Computed values

HSE06 + transition-state theory with r2SCAN prefactors run on H interstitial in low-density amorphous InGaZnO₄ (5.53 g/cm³), averaged over samples (remark: a learned potential made the glass; the activation energy is too high, to judge by measurements) finished: Arrhenius activation energy of the defect diffusivity (q = +1, 100–400 °C) = 1.28 eV